Compound, Space group, Functional, Splitting of the top two valence bands [eV]
C12H11Br2NO2, #2, r2SCAN+rVV10, 0.24
NaBaNdGe3O9, #19, r2SCAN meta-GGA, 0.00
Li2AgBrCl2, #36, r2SCAN meta-GGA, 0.00
Fr4Pd(PO4)2, P-1, r2SCAN meta-GGA, 0.14